With PBEsol+DMFT at 600 K, we obtain for Sr2NdMn2O7 (I4/mmm) a relative change in ρ at one-tenth of the assumed scattering rate of 7 %, a κ$_{el}$ (DMFT, PM phase, T = 600 K) of 1.6 W/m-K and a paramagnetic-state power factor at 600 K from dynamical mean-field theory of 0.2 μW/(cm K²).
With r2SCAN+DMFT at 600 K with a fixed double counting, we obtain for HfCoGe (P$\bar{6}$2m) a relative change in ρ at one-tenth of the assumed scattering rate of 65 %.
With r2SCAN+DMFT at 600 K with a fixed double counting, we obtain for Mn12Os17 (I-43m) a relative change in ρ at one-tenth of the assumed scattering rate of 44 % and a κ$_{el}$ (DMFT, PM phase, T = 600 K) of 23.2 W/m-K.
Calculations on Mn2As (P4/nmm) (j: 0.6, double counting: fixed, bands: r2scan, kelvin: 600) with r2SCAN+DMFT at 600 K with J = 0.6 eV and a fixed double counting yield a relative change in ρ at one-tenth of the assumed scattering rate of 1 %, a paramagnetic-state power factor at 600 K from dynamical mean-field theory of 0.1 μW/(cm K²) and a κ$_{el}$ (DMFT, PM phase, T = 600 K) of 6.6 W/m-K.